We ran DFT-r2SCAN on the (100) surface plane of monoclinic PtNb₄ (space group C2/m) (13.2 Å thick layer) and found that its surface energy is 3.23 J/m2.
When a Se substitutional on O (Se_O) in rutile VO₂ (doped with 12.5% selenium) is calculated with DFT-PBEsol (remark: doubtful: this method may have relaxed the cell to another structure than the given one), the density of states within about 0.4 eV of the Fermi level is 0.583 states/eV per atom, the spin polarisation near the Fermi level is 35.04 %, the net spin moment of the cell is 2.332 μB and the largest spin moment on one atom is 1.018 μB.
We ran DFT-HSE06 on a sheet of trigonal SnInScF₆ (space group P3) (1-layer) (remark: doubtful) and found that its ionization energy is 8.19 eV.
We ran DFT-HSE06 on a Si substitutional on Ru (SiRu) in tetragonal Al₃Ru₂ (space group I4/mmm) (sublattice concentration 1/10) and found that its density of states within about 0.4 eV of the Fermi level is 0.241 states/eV per atom.
When a neutral H interstitial in zeta-V2O5 (space group C2/m) (42-atom cell) is calculated with WC, the net spin moment of the cell is 1 μB and the largest spin moment on one atom is 0.477 μB.
When a neutral Al-on-Ta antisite (AlTa) in triclinic Al₃Ru₅Ta₂ (space group P1̄) (relative to the pure elements, supercell of 30 atoms) is calculated with DFT-HSE06 (remark: doubtful: it includes the strain energy of another functional's geometry), the formation energy is 0.39 eV.
When the (010) surface plane of orthorhombic ZnAuCaSr (space group Amm2) (4.3 Å thick layer) is calculated with PET-OMAD-S (machine-learned potential), the surface energy is 0.53 J/m2.
We ran DFT-r2SCAN on an Al substitutional on Zn (AlZn) in orthorhombic ordered Mg₀.₅Zn₀.₅S (space group Pmn2₁) (sublattice concentration 1/16) (remark: doubtful) and found that its net spin moment of the cell is 0.250 μB and its largest spin moment on one atom is 0.021 μB.